a-InGaZnO$_{4}$ (low density, 5.53 g/cc), O atom (bonded to 2 Ga and 1 Zn; 3.03 Å from the defect) at an O vacancy holding one H (charge -1; as H on metal; the missing O was bonded to 1 In, 1 Ga and 2 Zn; nearest metals Zn at 1.9 Å, Ga at 1.9 Å, In at 2.3 Å, Zn at 2.4 Å and Ga at 3.5 Å); r2SCAN meta-GGA (remark: not checked against measurements; a learned potential made the glass; it may ionize in a larger cell; metals trap two of the electrons, and in HSE06 such forms are almost never as stable as charge +1; without the cell's charged background, about 0.2 eV higher per unit of positive charge; with the core hole its sign may differ); initial-state ΔBE(O 1s) vs. the O mean in the defect-free film: -0.55 eV; ΔE$_{B}$(O 1s, initial state) with respect to the same site in the defect-free cell: -0.37 eV